Calculated properties

According to G0W0@ωB97X-D3(BJ)//ωB97X-D3(BJ), gaseous Hf(MeCp)2(OMe) (name: methoxobis(methylcyclopentadienyl)hafnium) (remark: not checked against measurements) has a binding energy of occupied level 25 (counted from the highest, with levels of like energy grouped) of 29.3 eV, a binding energy of occupied level 26 (counted from the highest, with levels of like energy grouped) of 38.4 eV and a binding energy of occupied level 27 (counted from the highest, with levels of like energy grouped) of 39.0 eV.